When Ta_Zr in Sc4ZrRh5 (P4/mmm) (site fraction 1/4) is calculated with DFT-PBEsol, the energy of substitution is 1.0 eV.
When P_Sb in Ca6PdSb2 (P-62m) (site fraction 1/6) is calculated with DFT-r2SCAN, the energy of substitution is 0.2 eV.